First-principles data

Sc4BiSb3Te4 (space group I4mm) | r2SCAN+SOC | formation energy from the elements: -0.91 eV/atom
strontium orthostannate (space group P21/m) | DFT-HSE06 | formation energy from the elements: -2.25 eV/atom
YPd2Sn (space group Fm-3m) | DFT-r2SCAN | formation energy from the elements: -0.90 eV/atom
MgTiIrZn (space group F-43m) | DFT-HSE06 (remark: doubtful: it includes the strain energy of another functional's geometry) | formation energy from the elements: -0.50 eV/atom
InGaAs2O8 (space group P-1) | MACE-MPA-0 (machine-learned potential) | formation energy from the elements: -1.51 eV/atom
Nb3W3AlSn (space group R3) | DFT-HSE06 | formation energy from the elements: -0.10 eV/atom
Cu2AlGaI8 (space group C2) | BEEF-vdW | formation energy from the elements: -0.69 eV/atom
PtRh2Cd (space group Cmmm) | vdW-DF2 | formation energy from the elements: -0.06 eV/atom
ordered GdAs0.2Sb0.8 (space group I4/mmm) | MS-PBEl (remark: doubtful: it includes the strain energy of another functional's geometry) | formation energy from the elements: -1.21 eV/atom
Cs3TaSeTe3 (space group R3m) | DFT-r2SCAN | formation energy from the elements: -1.11 eV/atom
CaZn2O3 (space group Immm) | MACE-MPA-0 (machine-learned potential) | formation energy from the elements: -1.96 eV/atom
NaMgBi (space group R-3m) | DFT-r2SCAN | formation energy from the elements: -0.50 eV/atom
HfZr2Rh6Ga3 (space group Immm) | PET-MAD-S 1.6 (machine-learned potential) | formation energy from the elements: -0.93 eV/atom
LuScZnIn (space group I4/mmm) | DFT-r2SCAN | formation energy from the elements: -0.47 eV/atom
Cs2CaCl4 (space group I4/mmm) | DFT-PBEsol | formation energy from the elements: -2.27 eV/atom
Sn2Ge2STe3 (space group R3m) | DFT-PBEsol | formation energy from the elements: -0.22 eV/atom